* BiInS3 in Pnma: r²SCAN + spin-orbit coupling intrinsic carrier density at 900 K 3.3e+16 cm^-3
* ZrRh3B in Pm-3m: HSE06 + spin-orbit coupling intrinsic carrier density at room temperature 7e+19 cm^-3, intrinsic carrier density at 600 K 7.7e+19 cm^-3, intrinsic carrier density at 900 K 9.9e+19 cm^-3
* CaGe2 in P63mc: HSE06 + spin-orbit coupling intrinsic carrier density at room temperature 2.2e+20 cm^-3, intrinsic carrier density at 600 K 2.4e+20 cm^-3, intrinsic carrier density at 900 K 2.6e+20 cm^-3
* YScN2 in R-3m, #166: r²SCAN + spin-orbit coupling (remark: The undoped crystal's own electrons and holes change the coefficient by 10 μV/K or more up to 10¹⁹ per cm³ at 600 K and up to 10¹⁹ at 900 K, and the second set's often at heavier doping and lower temperature too. Those values, of which some even have their sign reversed, hang on the gap, and on giving electrons and holes the same relaxation time. r2SCAN usually makes a gap too narrow. HSE06 gives these bands a gap of 0.94 eV) intrinsic carrier density at room temperature 5.9e+15 cm^-3, intrinsic carrier density at 600 K 9.8e+17 cm^-3, intrinsic carrier density at 900 K 7.3e+18 cm^-3
* RbCu3S2 in C2/m: r²SCAN + spin-orbit coupling (remark: The undoped crystal's own electrons and holes change the coefficient by 10 μV/K or more up to 10¹⁹ per cm³ at 900 K, and the second set's often at heavier doping and lower temperature too. Those values hang on the gap, and on giving electrons and holes the same relaxation time. r2SCAN usually makes a gap too narrow. HSE06 gives these bands a gap of 1.54 eV) intrinsic carrier density at 600 K 3.2e+16 cm^-3, intrinsic carrier density at 900 K 7.7e+17 cm^-3
* Sr3ZnSb2O9 in P-3m1, #164: r²SCAN + spin-orbit coupling intrinsic carrier density at 900 K 1.1e+16 cm^-3
* stannite-type Cu2ZnSiS4: r²SCAN + spin-orbit coupling intrinsic carrier density at 900 K 2.7e+15 cm^-3
* 3R-WS2 in R3m: HSE06 + spin-orbit coupling intrinsic carrier density at 900 K 1.1e+16 cm^-3
* Pd3Si in Pnma, #62: r²SCAN + spin-orbit coupling (remark: The undoped crystal's own electrons and holes change the coefficient by 10 μV/K or more up to 10²¹ per cm³ at 300 K, up to 10²¹ at 600 K and up to 10²¹ at 900 K, and the second set's often at heavier doping and lower temperature too. Those values, of which some even have their sign reversed, hang on the overlap, and on giving electrons and holes the same relaxation time) intrinsic carrier density at room temperature 9.6e+20 cm^-3, intrinsic carrier density at 600 K 1.1e+21 cm^-3, intrinsic carrier density at 900 K 1.3e+21 cm^-3
* PdGeS in Pca2_1, #29: r²SCAN + spin-orbit coupling (remark: The undoped crystal's own electrons and holes change the coefficient by 10 μV/K or more up to 10¹⁸ per cm³ at 300 K, up to 10¹⁹ at 600 K and up to 10²⁰ at 900 K, and the second set's often at heavier doping and lower temperature too. Those values, of which some even have their sign reversed, hang on the gap, and on giving electrons and holes the same relaxation time. r2SCAN usually makes a gap too narrow. HSE06 gives these bands a gap of 0.46 eV) intrinsic carrier density at room temperature 8.2e+16 cm^-3, intrinsic carrier density at 600 K 3.6e+18 cm^-3, intrinsic carrier density at 900 K 2e+19 cm^-3
* HgGeSe in Pmn2_1, #31: HSE06 + spin-orbit coupling intrinsic carrier density at room temperature 4.1e+15 cm^-3, intrinsic carrier density at 600 K 8.1e+17 cm^-3, intrinsic carrier density at 900 K 6.1e+18 cm^-3
* Ba3SnP3 in P2_1/c, #14: HSE06 + spin-orbit coupling intrinsic carrier density at 900 K 3.9e+16 cm^-3
* Ba3ScTe5 in P6_3/mcm, #193: r²SCAN + spin-orbit coupling (remark: The undoped crystal's own electrons and holes change the coefficient by 10 μV/K or more up to 10²⁰ per cm³ at 300 K, up to 10²¹ at 600 K and up to 10²¹ at 900 K, and the second set's often at heavier doping and lower temperature too. Those values, of which some even have their sign reversed, hang on the overlap, and on giving electrons and holes the same relaxation time. r2SCAN can close a real gap. HSE06 gives these bands no gap) intrinsic carrier density at room temperature 1.5e+21 cm^-3, intrinsic carrier density at 600 K 1.5e+21 cm^-3, intrinsic carrier density at 900 K 1.5e+21 cm^-3
* Cu2Nb8O21 in C2/m, #12: r²SCAN + spin-orbit coupling (remark: The undoped crystal's own electrons and holes change the coefficient by 10 μV/K or more up to 10¹⁸ per cm³ at 600 K and up to 10¹⁹ at 900 K, and the second set's often at heavier doping and lower temperature too. Those values, of which some even have their sign reversed, hang on the gap, and on giving electrons and holes the same relaxation time. r2SCAN usually makes a gap too narrow. HSE06 gives these bands a gap of 2.09 eV; The holes are so heavy that they may hop rather than move in bands, which the calculation assumes) intrinsic carrier density at 600 K 6.5e+16 cm^-3, intrinsic carrier density at 900 K 3e+18 cm^-3
* Sr6P3N in R-3, #148: r²SCAN + spin-orbit coupling (remark: The undoped crystal's own electrons and holes change the coefficient by 10 μV/K or more up to 10¹⁹ per cm³ at 900 K, and the second set's often at heavier doping and lower temperature too. Those values hang on the gap, and on giving electrons and holes the same relaxation time. r2SCAN usually makes a gap too narrow. HSE06 gives these bands a gap of 1.54 eV; The holes are so heavy that they may hop rather than move in bands, which the calculation assumes) intrinsic carrier density at 900 K 1e+17 cm^-3
* LaAsP4 in P2_1/m, #11: HSE06 + spin-orbit coupling intrinsic carrier density at room temperature 8.7e+13 cm^-3, intrinsic carrier density at 600 K 1.4e+17 cm^-3, intrinsic carrier density at 900 K 2.1e+18 cm^-3
* RuAsP in Pmn2_1, #31: HSE06 + spin-orbit coupling intrinsic carrier density at 600 K 4.8e+15 cm^-3, intrinsic carrier density at 900 K 2.7e+17 cm^-3
* Sr5Bi2Te2S6 in P-3m1, #164: r²SCAN + spin-orbit coupling (remark: The undoped crystal's own electrons and holes change the coefficient by 10 μV/K or more up to 10¹⁸ per cm³ at 600 K and up to 10¹⁹ at 900 K, and the second set's often at heavier doping and lower temperature too. Those values, of which some even have their sign reversed, hang on the gap, and on giving electrons and holes the same relaxation time. r2SCAN usually makes a gap too narrow. HSE06 gives these bands a gap of 0.61 eV) intrinsic carrier density at room temperature 7.5e+14 cm^-3, intrinsic carrier density at 600 K 1.8e+17 cm^-3, intrinsic carrier density at 900 K 1.6e+18 cm^-3
* Ta4Co5As5 in I-4: HSE06 + spin-orbit coupling intrinsic carrier density at 900 K 1.7e+16 cm^-3
* Ba2BiSbS5 in Cmc2_1, #36: HSE06 + spin-orbit coupling intrinsic carrier density at room temperature 3.3e+17 cm^-3, intrinsic carrier density at 600 K 7.1e+18 cm^-3, intrinsic carrier density at 900 K 2.6e+19 cm^-3
* SrCaZnAsP in Cmc21: r²SCAN + spin-orbit coupling (remark: The undoped crystal's own electrons and holes change the coefficient by 10 μV/K or more up to 10¹⁸ per cm³ at 900 K, and the second set's often at heavier doping and lower temperature too. Those values hang on the gap, and on giving electrons and holes the same relaxation time. r2SCAN usually makes a gap too narrow. HSE06 gives these bands a gap of 1.39 eV) intrinsic carrier density at 600 K 8.5e+14 cm^-3, intrinsic carrier density at 900 K 6.2e+16 cm^-3
* KCu2NbS4 in Ama2, #40: r²SCAN + spin-orbit coupling intrinsic carrier density at 900 K 4.5e+15 cm^-3
* Ba2CdAs2 in Cmc2_1, #36: r²SCAN + spin-orbit coupling (remark: The undoped crystal's own electrons and holes change the coefficient by 10 μV/K or more up to 10¹⁸ per cm³ at 900 K, and the second set's often at heavier doping and lower temperature too. Those values hang on the gap, and on giving electrons and holes the same relaxation time. r2SCAN usually makes a gap too narrow. HSE06 gives these bands a gap of 1.03 eV) intrinsic carrier density at 600 K 8.1e+15 cm^-3, intrinsic carrier density at 900 K 2.4e+17 cm^-3
* PbFCl-type LaSF: r²SCAN + spin-orbit coupling intrinsic carrier density at 900 K 1.1e+15 cm^-3
* Ba3AsN in P6_3/mmc, #194: r²SCAN + spin-orbit coupling (remark: The undoped crystal's own electrons and holes change the coefficient by 10 μV/K or more up to 10¹⁸ per cm³ at 900 K, and the second set's often at heavier doping and lower temperature too. Those values hang on the gap, and on giving electrons and holes the same relaxation time. r2SCAN usually makes a gap too narrow. HSE06 gives these bands a gap of 1.40 eV) intrinsic carrier density at 600 K 1.2e+15 cm^-3, intrinsic carrier density at 900 K 9.2e+16 cm^-3
* marcasite-type OsTe2: HSE06 + spin-orbit coupling intrinsic carrier density at 600 K 1.6e+15 cm^-3, intrinsic carrier density at 900 K 1.1e+17 cm^-3
* ErAgSi in P-62m, #189: DFT-HSE06 intrinsic carrier density at room temperature 2.2e+20 cm^-3, intrinsic carrier density at 600 K 2.7e+20 cm^-3, intrinsic carrier density at 900 K 3.4e+20 cm^-3
* ScAlSe3 in Ama2, #40: r²SCAN + spin-orbit coupling intrinsic carrier density at 900 K 3.1e+15 cm^-3
* chalcopyrite MgGeSb2: HSE06 + spin-orbit coupling intrinsic carrier density at 600 K 4.6e+15 cm^-3, intrinsic carrier density at 900 K 2.2e+17 cm^-3
* Y2Se3 in C2/m, #12: HSE06 + spin-orbit coupling intrinsic carrier density at 900 K 7.3e+14 cm^-3
* K2NaInP2 in Ibam, #72: r²SCAN + spin-orbit coupling intrinsic carrier density at 900 K 3.9e+15 cm^-3
* Rb2Se3 in Cmc2_1, #36: HSE06 + spin-orbit coupling intrinsic carrier density at 900 K 1.7e+16 cm^-3